We ran r2SCAN with HSE06 band edges on aluminum at the hafnium position (Al_Hf) in Hf2N2S (Immm, orthorhombic) (growth conditions giving the lowest defect formation energy) (remark: further charges may be stable) and found that its formation energy with the Fermi level at midgap is 1.84 eV.
When silicon at the gallium position (Si_Ga) in Ga4LaNaS8 (Fddd, orthorhombic) (Wyck. 32h, x/a = 0.12, y/b = 0.26, z/c = 0.75, allowed chemical potentials that minimize the defect's E_f) is calculated with r2SCAN with HSE06 band edges (remark: further charges may be stable), the formation energy with the Fermi level at midgap is 0.00 eV.
When a hydrogen interstitial defect (H_i) in SSb2Te2 (R-3m, rhombohedral) (growth conditions giving the lowest defect formation energy) is calculated with r2SCAN+rVV10 with HSE06 band edges, the formation energy with the Fermi level at midgap is 1.52 eV.
We ran r2SCAN with HSE06 band edges on zirconium at the yttrium position (Zr_Y) in B15BaK7O30Y2 (R32, rhombohedral) (growth conditions giving the lowest defect formation energy) (remark: further charges may be stable) and found that its formation energy with the Fermi level at midgap is -0.63 eV.
When fluorine at the selenium position (F_Se) in Mo2RuSe4 (P-1, triclinic) (Wyckoff position 2i (0.28, 0.79, 0.78), at the chemical potential limit that most favours the defect) is calculated with r2SCAN with HSE06 band edges, the formation energy with the Fermi level at midgap is 1.12 eV.
When a selenium-site vacancy (V_Se) in CuOSeY (P4/nmm, tetragonal) (growth conditions giving the lowest defect formation energy) is calculated with r2SCAN with HSE06 band edges, the formation energy with the Fermi level at midgap is 2.18 eV.
We ran r2SCAN with HSE06 band edges on a platinum-site vacancy (V_Pt) in PtSeSn (Pca21, orthorhombic) (growth conditions giving the lowest defect formation energy) (remark: further charges may be stable) and found that its formation energy with the Fermi level at midgap is 2.10 eV.
We ran r2SCAN with HSE06 band edges on gallium on the magnesium site (Ga_Mg) in As4Ga2MgSi (I-42m, tetragonal) (growth conditions giving the lowest defect formation energy) and found that its formation energy with the Fermi level at midgap is 0.11 eV.
We ran r2SCAN with HSE06 band edges on copper on the scandium site (Cu_Sc) in BaCuS3Sc (Cmcm, orthorhombic) (growth conditions giving the lowest defect formation energy) (remark: further charges may be stable) and found that its formation energy with the Fermi level at midgap is 0.73 eV.
When strontium at the silver position (Sr_Ag) in Ag2HgSSnTe3 (Cm, monoclinic) (growth conditions giving the lowest defect formation energy) is calculated with r2SCAN+rVV10 with HSE06 band edges, the formation energy with the Fermi level at midgap is 1.65 eV.
When F on O's site in K2AgSb3O9 (Pn-3) (site 12f at 0.61 0.25 0.25, in the growth that favours it most) is calculated with r2SCAN with HSE06 band edges (remark: further charges may be stable), the formation energy with the Fermi level at midgap is 0.24 eV.
We ran r2SCAN with HSE06 band edges on neodymium at the dysprosium position (Nd_Dy) in monoclinic Dy2O3 (Wyckoff position 4i (0.14, 0, 0.49), at the chemical potential limit that most favours the defect) (remark: further charges may be stable) and found that its formation energy with the Fermi level at midgap is 0.03 eV.